{"compound": "near-surface O out-diffusion in Ru(0001)", "system": "the most weakly bound atom of an adsorbed layer of 15.7 O atoms/nm² (9 per cell), with the others left on the surface, from its most stable site up to 2.15 Å deep to that on the surface", "method": "BEEF-vdW + harmonic transition-state theory on rescaled rev-vdW-DF2 geometries and vibrations", "remark": "not checked against measurements", "log10 k (k in s⁻¹) at 200 °C": -11.4, "log10 k (k in s⁻¹) at 300 °C": -7.1, "log10 k (k in s⁻¹) at 400 °C": -4.1}
{"compound": "near-surface outward diffusion of atomic N in the Al-terminated RuAl(100) slab", "system": "the most weakly bound atom of an adsorbed layer of 5.6 N atoms/nm² (4 per cell), with the others left on the surface, from its most stable site 2.15 to 4.3 Å deep to that up to 2.15 Å deep", "method": "r2SCAN+rVV10 + harmonic transition-state theory on rescaled rev-vdW-DF2 geometries and vibrations", "remark": "not checked against measurements", "log10 k (k in s⁻¹) at 200 °C": -8.3, "log10 k (k in s⁻¹) at 300 °C": -4.6, "log10 k (k in s⁻¹) at 400 °C": -1.9}
{"compound": "methyl-terminated OSG (SiCOH) with Me/Si ≈ 0.33 (Si30C10O55H30 cell)", "system": "reaction Si-O + HBr → Si-Br + H-O of one molecule with one Si-O bond, at one 1.63 Å bond picked for a low product, with the attacked Si bonded to 3 O and 1 C, and the leaving O to 2 Si at an angle of 151° to the bond", "method": "transition-state theory on r2SCAN+rVV10", "remark": "not checked against measurements; the glass is a bond-switching model; may be several orders of magnitude too high; rough, as the saddle's unstable mode wasn't resolved; no tunnelling or back reaction", "lg k at 25 °C (rate constant k in s⁻¹, reactant molecule already beside the bond)": -4.7, "log10 per-bond rate (s⁻¹, equilibrated with 1 bar of gas, 25 °C)": -13.8}
{"compound": "glassy Hf2Si2O5N2", "system": "reaction Hf-O + H2 → Hf-H + H-O of one molecule with one Hf-O bond, at one 2.17 Å bond picked as typical, with the attacked Hf bonded to 6 O and 1 N, and the leaving O to 1 Si and 2 Hf at angles of 98° and 121° to the bond", "method": "transition-state theory on r2SCAN+rVV10", "remark": "not checked against measurements; a learned potential made the glass; other bonds change too; may be several orders of magnitude too high; the search is unsure in glasses with a metal; includes the molecule's move from another atom, where it may react more easily; the attacked bond doesn't fully break; no tunnelling or back reaction", "lg k at 25 °C (rate constant k in s⁻¹, reactant molecule already beside the bond)": -13.3}
{"compound": "hydrogen-free a-SiOC containing 9 at.% carbon (Si42C10O64 cell)", "system": "reaction Si-C + HBr → Si-Br + H-C of one molecule with one Si-C bond, at one 1.85 Å bond picked as typical, with the attacked Si bonded to 3 O and 1 C, and the leaving C to 4 Si at angles of 106°, 114° and 122° to the bond", "method": "transition-state theory on r2SCAN+rVV10", "remark": "not checked against measurements; the glass is a bond-switching model; may be several orders of magnitude too high; the highest of 3 saddles; rough, as the saddle's unstable mode wasn't resolved; a higher saddle may lie on the way; the search may have missed a lower form; no tunnelling or back reaction", "lg k at 25 °C (rate constant k in s⁻¹, reactant molecule already beside the bond)": -40.2, "log10 per-bond rate (s⁻¹, equilibrated with 1 bar of gas, 25 °C)": -40.4}
{"compound": "penetration of atomic oxygen into the scandium-terminated (010) surface of ScSi", "system": "axes c < a < b, the most weakly bound atom of an adsorbed layer of 5.2 O atoms/nm² (3 per cell), with the others left on the surface, from its most stable site on the surface to that up to 2.15 Å deep", "method": "rev-vdW-DF2 + harmonic transition-state theory", "remark": "not checked against measurements", "log10 k (k in s⁻¹) at 200 °C": 3.1, "log10 k (k in s⁻¹) at 300 °C": 4.9, "log10 k (k in s⁻¹) at 400 °C": 6.1}
{"compound": "a-SiOCN (11 at.% H, Si40O40N18C10H14 supercell)", "system": "reaction Si-N + CH3OH → Si-OCH3 + H-N of one molecule with one Si-N bond, at one 1.74 Å bond picked for a low transition state, with the attacked Si bonded to 1 O and 3 N, and the leaving N to 3 Si at angles of 110° and 115° to the bond", "method": "transition-state theory on r2SCAN+rVV10", "remark": "not checked against measurements; the glass is a bond-switching model; may be several orders of magnitude too high; the attacked bond doesn't fully break; no tunnelling or back reaction", "lg k at 25 °C (rate constant k in s⁻¹, reactant molecule already beside the bond)": -0.5, "log10 per-bond rate (s⁻¹, equilibrated with 1 bar of gas, 25 °C)": -0.5}
{"compound": "F ingress at the Si-terminated (112) face of WSi2 (tetragonal)", "system": "the most weakly bound atom of an adsorbed layer of 4.8 F atoms/nm² (4 per cell), with the others left on the surface, from its most stable site on the surface to that up to 2.15 Å deep", "method": "RPBE + harmonic transition-state theory on rescaled rev-vdW-DF2 geometries and vibrations", "remark": "not checked against measurements; the saddle leads to a state with another adatom moved", "log10 k (k in s⁻¹) at 200 °C": -44.3, "log10 k (k in s⁻¹) at 300 °C": -34.5, "log10 k (k in s⁻¹) at 400 °C": -27.6}
{"compound": "near-surface outward diffusion of atomic F in the Si-terminated IrSi(011) slab", "system": "axes b < a < c, the most weakly bound atom of an adsorbed layer of 5.1 F atoms/nm² (4 per cell), with the others left on the surface, from its most stable site 2.15 to 4.3 Å deep to that up to 2.15 Å deep", "method": "rev-vdW-DF2 + harmonic transition-state theory", "remark": "not checked against measurements; a whole plane shifted sideways, so it may depend on the slab's size", "log10 k (k in s⁻¹) at 200 °C": 6.2, "log10 k (k in s⁻¹) at 300 °C": 7.3, "log10 k (k in s⁻¹) at 400 °C": 8.2}
{"compound": "inward diffusion of O at the stepped Rh(211) surface", "system": "the most weakly bound atom of an adsorbed layer of 5.6 O atoms/nm² (4 per cell), with the others left on the surface, from its most stable site up to 2.15 Å deep to that 2.15 to 4.3 Å deep", "method": "r2SCAN+rVV10 + harmonic transition-state theory on rescaled rev-vdW-DF2 geometries and vibrations", "remark": "not checked against measurements; the slab may have a lower magnetic state", "log10 k (k in s⁻¹) at 200 °C": -8.0, "log10 k (k in s⁻¹) at 300 °C": -4.3, "log10 k (k in s⁻¹) at 400 °C": -1.7}
{"compound": "near-surface outward diffusion of atomic B in the Si-terminated PtSi(011) slab", "system": "axes b < a < c, 1.3 B atoms/nm², from its most stable site up to 2.37 Å deep to that on the surface", "method": "BEEF-vdW + harmonic transition-state theory on rescaled rev-vdW-DF2 geometries and vibrations", "remark": "not checked against measurements; a host atom moved far off its site; a lower route may have been missed; the saddle leads to a state with a displaced host atom", "log10 k (k in s⁻¹) at 200 °C": 5.6, "log10 k (k in s⁻¹) at 300 °C": 7.0, "log10 k (k in s⁻¹) at 400 °C": 7.9}
{"compound": "H outdiffusion at θ-CuAl2(001) (Al termination)", "system": "1.4 H atoms/nm², from its most stable site 2.15 to 5 Å deep to that up to 2.15 Å deep, no tunneling", "method": "BEEF-vdW + harmonic transition-state theory on rescaled rev-vdW-DF2 geometries and vibrations", "remark": "not checked against measurements", "log10 k (k in s⁻¹) at 200 °C": 10.2, "log10 k (k in s⁻¹) at 300 °C": 10.8, "log10 k (k in s⁻¹) at 400 °C": 11.1}
{"compound": "amorphous GeS2", "system": "reaction S-S + HBr → S-Br + H-S of one molecule with one S-S bond, at one 2.06 Å bond picked as typical, with the attacked S bonded to 2 S, and the leaving S to 1 S and 1 Ge at an angle of 96° to the bond", "method": "transition-state theory on r2SCAN+rVV10", "remark": "not checked against measurements; a learned potential made the glass; may be several orders of magnitude too high; no tunnelling or back reaction", "lg k at 25 °C (rate constant k in s⁻¹, reactant molecule already beside the bond)": -13.6, "log10 per-bond rate (s⁻¹, equilibrated with 1 bar of gas, 25 °C)": -19.5}
{"compound": "glassy CaMgSi2O6", "system": "reaction Ca-O + H2 → Ca-H + H-O of one molecule with one Ca-O bond, at one 2.45 Å bond picked for a low product, with the attacked Ca bonded to 5 O, and the leaving O to 1 Si, 1 Mg and 1 Ca at angles of 98° and 137° to the bond", "method": "transition-state theory on r2SCAN+rVV10", "remark": "not checked against measurements; a learned potential made the glass; other bonds change too; the search is unsure in glasses with a metal; includes the molecule's move from another atom, where it may react more easily; no tunnelling or back reaction", "lg k at 400 °C (rate constant k in s⁻¹, reactant molecule already beside the bond)": 4.9, "lg k at 900 °C (rate constant k in s⁻¹, reactant molecule already beside the bond)": 7.9}
{"compound": "outward diffusion of N at the Mo(100) surface", "system": "the most weakly bound atom of an adsorbed layer of 5.0 N atoms/nm² (4 per cell), with the others left on the surface, from its most stable site 2.15 to 4.3 Å deep to that up to 2.15 Å deep", "method": "BEEF-vdW + harmonic transition-state theory on rescaled rev-vdW-DF2 geometries and vibrations", "remark": "not checked against measurements", "log10 k (k in s⁻¹) at 200 °C": -7.6, "log10 k (k in s⁻¹) at 300 °C": -4.0, "log10 k (k in s⁻¹) at 400 °C": -1.5}
{"compound": "Cl penetration into γ-TiAl through its Al-terminated (110) surface", "system": "indices of the four-atom cell, 1.5 Cl atoms/nm², from its most stable site up to 2.15 Å deep to that 2.15 to 5 Å deep", "method": "r2SCAN+rVV10 + harmonic transition-state theory on rescaled rev-vdW-DF2 geometries and vibrations", "remark": "not checked against measurements; the slab may have a lower magnetic state; metastable, as a structure with a displaced host atom lies lower; a lower minimum on the outer side makes the barrier from there higher; the saddle leads to a state with a displaced host atom", "log10 k (k in s⁻¹) at 200 °C": -8.1, "log10 k (k in s⁻¹) at 300 °C": -4.4, "log10 k (k in s⁻¹) at 400 °C": -1.8}